DFT results

| formula | space group | theory | ΔE = E(FM) − E(lowest order, noncollinear included) [meV per magnetic atom] |
|---|---|---|---|
| MnPd2F6 | No. 41 | r2SCAN+U | 71 |